Compound, Symmetry, Method, Energy of mixing from YScTa2O8 and YScNb2O8 in the P2 structure [meV/atom]
monoclinic NbTaScYO₈, "P2, #3", r2SCAN meta-GGA, 0.986